{"compound": "Hf2LiO8Re", "space_group": "P2/c", "method": "r²SCANh", "formation energy per atom [eV/atom]": -2.70}
{"compound": "Fe8ScTi3", "space_group": "P3m1", "system": "double counting: fixed, kelvin: 600", "method": "PBEsol+DMFT at 600 K with a fixed double counting, paramagnetic", "theoretical paramagnetic-phase band gap from dynamical mean-field theory [eV]": 0.0, "DFT+DMFT mass enhancement factor": 2.0, "γ_DMFT per f.u. [mJ/(mol K²)]": 117.4, "maximum persistent local magnetic moment along one axis in the paramagnetic state (DMFT) [μ_B]": 0.9, "largest instantaneous local magnetic moment along one axis from DMFT [μ_B]": 2.01}
{"compound": "CrO4P", "space_group": "Cmmm", "method": "r²SCAN+U", "formation energy per atom [eV/atom]": -2.18}
{"compound": "Ag2Au4S3", "space_group": "P-3m1", "method": "hybrid DFT (HSE06)", "theoretical Eg [eV]": 2.91}